First-principles data

At the r2SCAN level, IrCu₃ (No. 221) shows a net spin moment of 0.00 Bohr magnetons per atom.
According to r2SCAN, a (130)-oriented surface of Zr₄SiN₂ (No. 63) has a vacuum work function of 3.54 eV.